Simulation summary

We ran r2SCAN meta-GGA on a tungsten atom occupying a hafnium lattice site paired with an oxygen self-interstitial in monoclinic HfO2 (q = 0) (remark: such values missed their lab check) and found that its initial-state O 1s core-level binding energy shift relative to the pristine crystal for an atom 1.0 Å from the defect center is 0.02 eV, its initial-state O 1s core-level binding energy shift relative to the pristine crystal for an atom 1.8 Å from the defect center is 0.67 eV, its initial-state O 1s core-level binding energy shift relative to the pristine crystal for an atom 1.9 Å from the defect center is 0.54 eV, its initial-state O 1s core-level binding energy shift relative to the pristine crystal for an atom 2.1 Å from the defect center is 0.27 eV, its initial-state O 1s core-level binding energy shift relative to the pristine crystal for an atom 2.4 Å from the defect center is 0.33 eV and its initial-state O 1s core-level binding energy shift relative to the pristine crystal for an atom 2.5 Å from the defect center is 0.96 eV.
When wurtzite Al0.75Sc0.25N with 4.17% Si on the cation sublattice and 4.17% C on the anion sublattice (cell and ions relaxed to zero stress, single Al34Sc12Si2C2N46 SQS cell) is calculated with DFT (PBEsol) (remark: the same calculation in r2SCAN+rVV10 missed its lab check), the electromechanical coupling coefficient k_t² is 20.0 %.
We ran r2SCAN meta-GGA on a sodium atom occupying a gallium lattice site in GaN (q = -2) (remark: such values missed their lab check, which had only other elements) and found that its mean initial-state Ga 2p binding energy shift of 11 atoms at 3.2 Å from the defect centre, relative to the pristine crystal is -0.95 eV.
We ran B2GP-PLYP-D3(BJ)//ωB97X-D3(BJ) on gaseous HfCp2(OMe) (name: bis(cyclopentadienyl)(methoxo)hafnium) (remark: not checked against measurements; more diffuse functions might bind the anion more; the ion is at best metastable) and found that its adiabatic electron affinity E_ea is 0.08 eV and its VDE (anion) is 0.15 eV.
When CCHCHCHO* → CCHCCHO* + H* on Mo(321) is calculated with harmonic transition-state theory on rev-vdW-DF2 (remark: this method missed its lab check on barriers), the log10 of the rate constant of the forward reaction in s⁻¹ at 200 °C is 9.0, the log10 of the rate constant of the forward reaction in s⁻¹ at 300 °C is 9.8, the log10 of the rate constant of the forward reaction in s⁻¹ at 400 °C is 10.3 and the log10 k_b (s⁻¹ per site, unit coverages) at 300 °C is 4.7.
When the gas-phase dissociative ionization e⁻ + SnH(OMe) → SnH + OCH3⁺ (rearranged) + 2 e⁻ is calculated with PBE0-D3(BJ)//ωB97X-D3(BJ) (remark: not checked against measurements), the thermochemical threshold E_th(0 K) is 10.47 eV.
When a C atom (bonded to O and W, and to 2 Si and Co of the surface) of intact adsorbed W(CO)6 on CoSi2(111) (bare, Si-Co-Si termination) (surface coverage 0.91 nm⁻²) is calculated with PBEsol ΔSCF on r²SCAN+rVV10 geometries (remark: its lab check passed, but had no case like this; partly dissociated, with a bond stretched by over 18%; at best metastable, as a reacted form is lower), the C 1s core-electron binding energy (CEBE) from E_F on a scale anchored to one measured line is 284.86 eV.
We ran scalar-relativistic Hartree-Fock on a free pair of neutral sodium and barium atoms (lowest-energy state found, zero impact parameter, as a function of c.m. collision energy) (remark: not checked against measurements) and found that its minimum interatomic separation R_min in a collision at 1 eV is 2.873 Å, its minimum interatomic separation R_min in a collision at 3 eV is 2.281 Å, its minimum interatomic separation R_min in a collision at 10 eV is 1.787 Å, its minimum interatomic separation R_min in a collision at 30 eV is 1.410 Å, its minimum interatomic separation R_min in a collision at 100 eV is 1.031 Å and its minimum interatomic separation R_min in a collision at 300 eV is 0.774 Å.
When tetragonal (P42/nmc) HfO2:Y with Y at a cation-site fraction of 18.8% and compensating V_O at an O-site fraction of 4.69% (cell and ions relaxed to zero stress, single Hf26Y6O61 SQS cell) is calculated with DFT-LDA (remark: not checked against measurements; the tetragonal cell is distorted, and is tetragonal only on average; nearer to cubic than to tetragonal), the theoretical electronic band gap (counting any defect levels) is 4.1 eV.
When Ti-substituted beta-Ga2O3 (C2/m, Ga-site fraction 2.5%, dopant concentration 9.5×10²⁰ cm⁻³) (dopants: neutral and periodic, site neighbors: 6 O, lattice: undoped r2SCAN, SOC: off) is calculated with LAK on r²SCAN geometries (remark: not checked against measurements; dopant states pin the Fermi level, so the carrier count is an estimate), the doping-induced valence band edge shift (aligned at the host cores) is -0.013 eV, the spectral weight P_Km(k) of the valence band edge state is 99 %, the projection of the VBM state onto Ti is 0.1 %, the valence band edge spin splitting (minority minus majority) is -0.001 eV, the CBM shift upon doping, with host-core alignment is 0.068 eV and the unfolded weight at the conduction band edge E_c is 85 %.
We ran LAK on r²SCAN geometries on an O atom (of a hydroxyl; neighbours In at 2.15 Å (which has 6 O), In at 2.23 Å (5 O), In at 2.43 Å (5 O); H at 0.976 Å; 0.98 Å from the defect) at interstitial H (charge -1; as a hydroxyl; nearest metals In at 2.6 Å, In at 2.6 Å, Zn at 2.7 Å, In at 2.7 Å and Zn at 2.7 Å) in amorphous In-Zn mixed oxide with a molar In-to-Zn ratio of 1:1 (remark: such values missed their lab check; a learned potential made the glass; the structure isn't a minimum in HSE06; it may ionize in a larger cell; metals trap two of the electrons, and in HSE06 such forms are almost never as stable as charge +1; includes a lasting rearrangement of the glass) and found that its C_Q(¹⁷O) is -5.98 MHz and its η (EFG) is 0.45.
When SiCl2F2(a) → SiClF2(a) + Cl(a) on the Si-terminated (111) face of TiSi2, Strukturbericht C54 is calculated with harmonic transition-state theory on r²SCAN+rVV10//rev-vdW-DF2 (remark: the same calculation in rev-vdW-DF2 missed its lab check on barriers), the log10 of the rate constant of the forward reaction in s⁻¹ at 200 °C is 4.7, the log10 of the rate constant of the forward reaction in s⁻¹ at 300 °C is 6.0, the log10 of the rate constant of the forward reaction in s⁻¹ at 400 °C is 6.9, the log10 k_b (s⁻¹ per site, unit coverages) at 300 °C is 2.0 and the log10 of the fraction of gas-phase collisions with the surface that lead to reaction at 300 °C is -7.6.
We ran r2SCAN meta-GGA on an As DB (backed by 2 Ga) near the Al2O3/GaAs(001) interface (As-terminated GaAs) (0.7 Å into the GaAs from interface 1, the upper As-terminated (001) face of GaAs against Al2O3, total charge 0, reaction: among the atoms of As• + H2O, a step that breaks O-H and forms As-H and Al-O) (remark: one path at one site in one model; a more direct path may be much lower; the reactants have a lower arrangement; the products have a lower arrangement; only H's modes are counted; not checked against measurements) and found that its ZPE correction to the forward barrier (H) is -0.169 eV, its zero-point energy of the transition state minus that of the reactant state, with deuterium is -0.120 eV, its ΔZPE of the reverse barrier with hydrogen is -0.081 eV, its change in reverse barrier height due to zero-point energy, D case is -0.058 eV, its zero-point energy contribution to ΔE of reaction, with hydrogen is -0.088 eV and its ΔZPE of reaction for D is -0.062 eV.
When an O atom (bonded to 2 Ga and 2 Zn; 3.13 Å from the defect) at interstitial H (charge -1; as H on metal; nearest metals Ga at 1.5 Å, Zn at 2.2 Å, Zn at 2.3 Å, Zn at 2.9 Å and Zn at 3.4 Å) in amorphous Ga-Zn mixed oxide with a molar Ga-to-Zn ratio of 1:2 is calculated with LAK on r²SCAN geometries (remark: such values missed their lab check; a learned potential made the glass; usually not the lowest form at this charge), the C_Q(¹⁷O) is 2.49 MHz.
We ran r²SCAN+rVV10 with PBEsol's Born charges and ε∞ on the 8-formula-unit perovskite SrTiO3 cell containing 1 Mg and 2 Nb in place of Ti atoms (lowest-energy configuration found, zero stress, space group P1, pseudocubic axes a ≤ b ≤ c, single-domain response at 0 K and constant strain) (remark: this method missed its lab check; the cell is polar, so this may be a frozen ferroelectric's response; its symmetry isn't settled; omits the quantum motion that keeps real SrTiO3 non-polar) and found that its secant permittivity along a between ±1 MV/cm is 171, its field-induced polarization along a at 1 MV/cm (stiffer sense) is 13.17 μC/cm2, its stored energy density ∫E dP from 0 to 1 MV/cm along a, in the stiffer sense is 4.31 J/cm³, its dielectric polarisation induced along a by a 1 MV cm⁻¹ field in the higher-permittivity sense is 16.94 μC/cm2 and its energy storage density (ESD) at 1 MV/cm in the softer of the ±a directions is 4.24 J/cm³.
When an O atom (neighbours Ga at 1.82 Å (which has 5 O), Ga at 1.91 Å (5 O), Ga at 2.20 Å (6 O)) in amorphous Ga2O3 (lower-energy rearrangement of defect-free quenched sample 4, with a broadening of 1 eV, photon energies calibrated to the peak measured for ZnO) is calculated with r²SCAN with half a core hole (remark: such values missed their lab check; a learned potential made the glass), the O K-edge XANES onset energy at σ = 0.25 Mb is 532.39 eV, the centroid energy of the O K-edge absorption spectrum between 528 and 548 eV is 538.82 eV, the location of the 1st of 2 maxima in the O K-edge absorption cross-section is 534.2 eV and the E_peak (O K-edge XAS, 2nd of 2 peaks) is 540.4 eV.
We ran ωB97M-V/SMD//B3LYP-D4 on the first-formed intermediate en route to Si-N bond rupture when H3PO4 attacks Si(NH2)(OH)2-N(SiH3)2 (a cluster representing silicon nitride) in water (3 further explicit waters, etchant at 1 mol/L, associative path; at this point: adduct) and found that its Wiberg index of the scissile Si–N bond to the leaving group is 0.69, its IAO charge on the central Si atom is 1.80 e and its IAO charge q(N) of the leaving atom is -1.34 e.
We ran r2SCAN meta-GGA on an O atom (bonded to 2 In, 1 Ga and 1 Zn; 3.79 Å from the defect) at interstitial H (charge -1; as a hydroxyl; nearest metals Ga at 2.4 Å, Zn at 2.5 Å, Zn at 2.5 Å, In at 2.6 Å and In at 3.1 Å) in amorphous InGaZnO4 of low density (5.24 g/cm³) (remark: not checked against measurements; a learned potential made the glass; metals trap two of the electrons, and in HSE06 such forms are almost never as stable as charge +1; includes a lasting rearrangement of the glass; without the cell's charged background, about 0.2 eV higher per unit of positive charge; with the core hole its sign may differ) and found that its O 1s XPS binding energy shift (initial-state approximation) referenced to the mean of all O sites in the defect-free film is 0.04 eV and its initial-state O 1s core-level shift (CLS) from the same atom's binding energy in the pristine structure is -0.22 eV.
When Au2BaSb2 in P21/m (geometry optimized at the r²SCAN level, axis convention b < a < c) is calculated with LAK + Boltzmann transport with a constant mean free path (remark: the same calculation in r2SCAN missed its lab check; without dispersion, so weakly bound layers or chains may lie too far apart; so anisotropic that a polycrystal's value can lie far from the mean), the apparent charge-carrier density from the modulus of the mean Hall constant at 295 K is 1.89 ×10²² cm⁻³ and the ratio of Hall mobility to mean free path (in nm) at 295 K is 1.40 cm² V⁻¹ s⁻¹.
We ran RPBE//rev-vdW-DF2 on the elementary step CH2C(C)CH2* → CH2CCH2* + C* on Al-terminated θ-phase CuAl2(001) (remark: not checked against measurements; the surface itself rearranges) and found that its reaction energy relative to isolated adsorbed species, without coadsorbate interactions is 0.52 eV.
When a C atom (bonded to 3 H and Al) of intact adsorbed AlMeCl2 on bare (110) face of RuAl (surface coverage 1.00 nm⁻²) is calculated with r²SCAN ΔSCF on r²SCAN+rVV10 geometries (remark: its lab check passed, but had no case like this; at best metastable, as a reacted form is lower), the C 1s core-electron binding energy (CEBE) from E_F on a scale anchored to one measured line is 282.96 eV.
When the reactant complex of the gas-phase protolysis MoOCl4 + CH3CH(CH3)OH → MoO(CH3CH(CH3)O)Cl3 + HCl (singlet) is calculated with PW6B95-D3(BJ)//ωB97X-D3(BJ) (remark: not checked against measurements), the H(298 K) − ΣH(free reactants, 298 K) is -70.3 kJ mol⁻¹.
When polar orthorhombic (Pca21) Hf0.5Zr0.5O2 with Gd on 6.25% of the cation sites and compensating vacancies on 1.56% of the O sites (clamped to the polar phase's (001) plane at +1% biaxial strain, in its own lowest orientation, one quasi-random Hf15Zr15Gd2O63 cell) is calculated with r²SCAN+rVV10 (remark: not checked against measurements), the shortest pseudocubic lattice parameter is 5.034 Å, the intermediate axis length of the pseudocubic unit cell is 5.108 Å and the maximum pseudocubic lattice parameter is 5.321 Å.
When an unsupported 1.06-nm-thick nanosheet with (110) faces, made of AlIr in Pm-3m (5 atomic planes, ordered array of 7.9 Cl adatoms per nm² on the upper surface) is calculated with PBEsol on rescaled r²SCAN geometries (remark: this method missed its lab check on elements' work functions), the average work function of the top and bottom surfaces is 5.12 eV.